Computed values

Crystal, Space group, System, Theory, Energy of substitution [eV]
AgIn₅Te₈, P4̄2m, "substitutional arsenic on the tellurium site (next to 3 In), sublattice concentration 1/16", DFT-r2SCAN, 0.82
barium tetrafluoridobromate(III), I4̄, "substitutional sulfur on the fluorine site (site 2 of 4), sublattice concentration 1/32", SevenNet-0 (machine-learned potential), 2.93